Simulation summary

| Crystal | Symmetry | Case | Functional | Remark | Result |
|---|---|---|---|---|---|
| amorphous SiO2 with 4.1 OH per nm² | - | tetrakis(dimethylamido)molybdenum adsorbed, 1.45 nm² cell | transition-state theory on r²SCAN+rVV10 | not checked against measurements; one patch of a glass that a learned potential made; the slab has a lower form | Arrhenius parameter E_a of molecular desorption at 250 °C 1.30 eV; log10 of the pre-exponential for desorption of the adsorbed molecule without reaction, in s⁻¹, at 250 °C 19.6; common logarithm of k_des in s⁻¹ for the molecularly adsorbed species leaving intact at 150 °C 4.1; common logarithm of k_des in s⁻¹ for the molecularly adsorbed species leaving intact at 250 °C 7.1; common logarithm of k_des in s⁻¹ for the molecularly adsorbed species leaving intact at 350 °C 9.1; common logarithm of k_des in s⁻¹ for the molecularly adsorbed species leaving intact at 450 °C 10.5 |
| the reactant complex of the gas-phase abstraction WO2Cl2 + CH3 → WO2Cl + CH3Cl | - | doublet | PBE0-D3(BJ)//ωB97X-D3(BJ) | not checked against measurements; strong spin-orbit coupling is left out | ΔH_298 with respect to the isolated reactants -6.3 kJ mol⁻¹ |
| a-InGaO (In:Ga = 1:2) | - | In atom (bonded to 5 O; 2.01 Å from the defect) at an O vacancy (charge +2; the missing O was bonded to 4 In; nearest metals In at 2.0 Å, In at 2.2 Å, In at 2.5 Å, Ga at 3.2 Å and In at 3.5 Å) | DFT-r2SCAN | such values missed their lab check, which had only other elements; a learned potential made the glass; includes a lasting rearrangement of the glass | ¹¹⁵In C_Q -174 MHz; asymmetry η_Q of the quadrupole coupling tensor 0.03 |
| clean Ge(001)-2×1, strained by +1.5% in its plane | - | reaction SiH2Cl2(g) → SiH2Cl* + Cl* (dissociative adsorption; the two halves go to facing atoms of two dimer rows) at whichever two nearby dimer atoms give the lowest path (bare Ge and bare Ge), 2.64 nm² cell | HSE06-D3(BJ)//r²SCAN+rVV10 | not checked against measurements | adsorption energy of the reactant before it reacts (negative values mean binding) -0.72 eV; reaction energy from separated reactants to product -1.32 eV; reaction energy relative to the separated reactants, product at the best site found -1.71 eV |
| antimony-doped 4H-SiC (P6_3mc) containing 1.0×10²¹ cm⁻³ of substitutional Sb_Si (2.08% of that sublattice) | - | periodic array of neutral dopants, site beside 4 C (hexagonal), at the undoped r2SCAN lattice, site symmetry 3m | DFT-r2SCAN | the same calculation in HSE06 missed its lab check; another form is close in energy, and other methods may prefer it | change in the electron optical mass on including SOC (rigid bands of the undoped host filled with as many electrons) 0.0 % |
| wurtzite ZnO | P63mc | Er on Zn's site | r²SCAN with HSE06 band edges + a hydrogenic model with r²SCAN's band mass | the host's gap may be too narrow; this method missed its lab check; 4f levels left out | (1+/0) charge transition level above the VBM 2.51 eV; (1+/0) charge transition level below the CBM 0.03 eV |
| neutral complex [Ge(C2O4)2(H2O)2] in water | - | octahedral, singlet, ligand bound by 4 carboxyl O; ligand, in any protonation state: oxalate | ωB97M-V/SMD//B3LYP-D4 with 12 explicit outer waters | - | intrinsic atomic orbital charge summed over the explicit outer waters 0.30 e |
| gas-phase dissociation AlH2Ph → AlHPh + H | - | - | B2GP-PLYP-D3(BJ)//ωB97X-D3(BJ) | not checked against measurements | bond dissociation energy at 0 K 3.55 eV |
| wurtzite GaN with Y on 16.7% of the cation sites | - | (0001) film at -1% biaxial strain, one quasi-random Ga40Y8N48 cell | HSE06 on r²SCAN+rVV10 geometries | this method missed its lab check | computed bandgap energy (counting any defect levels) 3.26 eV |
| a-SiOCN containing 11 at.% H (Si40O40N18C10H14 cell) | - | reaction Si-N + HF → Si-F + H-N of one molecule with one Si-N bond, at one 1.73 Å bond picked for a low transition state, with the attacked Si bonded to 2 O, 1 N and 1 C, and the leaving N to 3 Si at angles of 107° and 135° to the bond | r²SCAN+rVV10 | the glass is a bond-switching model; the attacked bond doesn't fully break | zero-point vibrational energy correction to the reaction energy (isolated molecule and bare glass as reactants) 0.14 eV |
| one Sc atom on free-standing monolayer h-BN with a single B vacancy | - | at the transition state for passing through | r²SCAN+rVV10 | - | out-of-plane distance from the centre plane of the sheet 0.12 Å; Bader charge on the Sc atom 1.90 e; Hirshfeld spin moment of Sc 0.00 μ_B; net spin moment 0 μ_B; nearest-neighbour Sc–N distance 1.91 Å; nearest-neighbour Sc–B distance 2.60 Å |
| amorphous Si3N4 with 4.3 NH2 and 4.3 NH per nm² | - | reaction [CHO2]* + Mo(CO)6 → [CHO2]Mo(CO)5* + CO at a full inhibitor layer of HCOOH (bound by HCOOH + NH2* → CHO2* + NH3; 4.3 per nm²), 1.16 nm² cell | HSE06-D3(BJ)//r²SCAN+rVV10 | not checked against measurements; its edge-sharing tetrahedra may be unusually reactive; one patch of a glass that a learned potential made; the slab has a lower form | energy of the adsorbed products relative to the separated reactants 0.23 eV |
| bixbyite indium oxide | Ia-3 | Sn atom occupying an In lattice site (Sn_In), S6-symmetric In site, charge +1, no free-carrier scattering, 1e20 defects/cm³ | PBEsol (partly with r²SCAN force constants) + T-matrix and Boltzmann transport | the same calculation in r2SCAN missed its lab check on dopants that give free carriers | mean inverse phonon lifetime at 0.5 THz from the defect mass difference alone 2e-05 ns⁻¹; mean inverse phonon lifetime at 1 THz from the defect mass difference alone 0.00033 ns⁻¹; mean inverse phonon lifetime at 1.5 THz from the defect mass difference alone 0.0019 ns⁻¹; mean inverse phonon lifetime at 2 THz from the defect mass difference alone 0.0079 ns⁻¹; mean inverse phonon lifetime at 3 THz from the defect mass difference alone 0.16 ns⁻¹; mean inverse phonon lifetime at 4 THz from the defect mass difference alone 0.13 ns⁻¹ |
| amorphous HfO2 with 6.7 OH per nm² | - | surface Hf atom (bonded to 6 O, and to O of the adsorbate; 3.0 Å below the adsorbate-free surface's top heavy atom) beside intact adsorbed BuOH, coverage 0.84 per nm² | HSE06 ΔSCF on r²SCAN+rVV10 geometries | its lab check passed, but had no case like this; one small patch, and a learned potential made the glass; its calibration, in a metal, may not carry over; less sure for a transition metal in a compound | Hf 4f7/2 core ionization energy (relative to the vacuum level of the surface with no adsorbate, calibrated using one experimental peak) 20.96 eV |
| a-In–Ga–Zn–O with cation ratio In:Ga:Zn = 1:1:4 | - | Zn atom (bonded to 5 O; to 4 O without the defect; 2.40 Å from the defect) at interstitial H (charge -1; as a hydroxyl; nearest metals Zn at 2.4 Å, Zn at 2.5 Å, Ga at 2.5 Å, Ga at 2.8 Å and In at 3.2 Å) | LAK on r²SCAN geometries | such values missed their lab check; a learned potential made the glass; it may ionize in a larger cell; metals trap two of the electrons, and in HSE06 such forms are almost never as stable as charge +1; includes a lasting rearrangement of the glass | ⁶⁷Zn quadrupolar coupling constant C_Q 11.8 MHz |
| Si(111), with one H on each top Si atom | - | etch step F2(g) → F (on its neighbour Si and a further Si) + F (on the site's own Si), with the surface's Si-Si parted (the first reaction of F2 near the Si-Si back bond of (*Si)3SiH), 1.15 nm² cell | ωB97M-V//r²SCAN+rVV10 | not checked against measurements | reaction energy relative to the separated reactants -5.27 eV |
| cubic SrTiO3 | Pm-3m | Hf on Ti's site | r²SCAN with HSE06 band edges | - | only stable charge state 0.00 e |
| wurtzite GaN | P63mc | interstitial O, charge -1, spin 1/2, about Cs symmetry, nucleus: Ga with 5 N at 1.97 to 2.27 Å, 2.27 Å from the atom with the most spin | DD-PBE0 on HSE06 geometries | this charge is never the stable one; the isotropic part lacks core polarization | A_iso(⁶⁹Ga) -88.4 MHz; anisotropic part (A∥ − a_iso)/2 of the ⁶⁹Ga hyperfine interaction 6.34 MHz |
| organosilicate glass (SiCOH) with one methyl group to three Si (modelled as Si30C10O55H30) | - | reaction Si-CH3 + H2O → Si-OH + CH4 of one molecule with one Si-CH3 bond, at one 1.83 Å bond picked as typical, with the attacked Si bonded to 3 O and 1 C, and the leaving C to 3 H and 1 Si at angles of 110°, 111° and 111° to the bond | r²SCAN+rVV10 | the glass is a bond-switching model | computed E_g(Γ) before the molecule arrives 6.20 eV; computed HOMO–LUMO gap of the reactant-complex cell at Γ 5.74 eV; computed zone-centre energy gap of the cell at the reaction's saddle point 5.53 eV; computed zone-center band gap of the reacted supercell 6.23 eV |
| the reaction WH2Cp2* + H* → WHCp2* + H2* on W(110) | - | - | rev-vdW-DF2 | this method puts whole depositions too far uphill | reaction energy E_rxn, non-interacting separate adsorbates 0.87 eV |
| gas-phase dissociative ionization e⁻ + AlMe(NHMe) → AlMe + NHMe⁺ (rearranged) + 2 e⁻ | - | - | CCSD(T)//ωB97X-D3(BJ) | not checked against measurements | thermochemical reaction threshold ΔE(0 K) 8.61 eV |
| amorphous In-Ga-Zn oxide (In:Ga:Zn = 2:1:1) | - | O atom (bonded to 2 In and 1 Zn; to 3 In and 1 Zn without the defect; 2.22 Å from the defect) at an O vacancy (charge +2; the missing O was bonded to 4 In; nearest metals In at 2.1 Å, In at 2.5 Å, In at 2.6 Å, In at 2.7 Å and Zn at 3.6 Å) | HSE06 on r²SCAN geometries | such values missed their lab check; a learned potential made the glass; the sign means little, as η is near 1 | ¹⁷O quadrupole coupling C_Q (eQV_zz/h) -2.86 MHz |
| NiSi(010) (clean surface, Pnma indexing, b = shortest axis) | - | N atom (in C6H18N3Si; bonded to 2 C and Si; N-C 1.47 to 1.48 Å, N-Si 1.79 Å) of reacted SiH(NMe2)3 (split into C6H18N3Si (on Si) and H (on Ni)), coverage 0.89 per nm² | r²SCAN ΔSCF on r²SCAN+rVV10 geometries | its lab check passed, but had no case like this; the thin slab distorts; the surface is metastable, as it has a lower form; other products may be lower | E_B(N 1s) (E_F = 0, calibrated to one experimental line) 399.40 eV |
| Si–Cl bond rupture by F⁻(aq) in the post-halogen-etch silicon model cluster Si(SiH3)3–Cl | - | 3 further explicit waters, etchant at 1 mol/L, associative path | r²SCAN-D4/SMD//B3LYP-D4 | this method missed its lab check; rough, as its top isn't a saddle | overall free-energy barrier ΔG‡ (25 °C, largest climb from the reactants or any earlier minimum) 44.0 kJ mol⁻¹; log₁₀(k_TST/s⁻¹) per bond (25 °C, [etchant] = 1 M) 5.1 |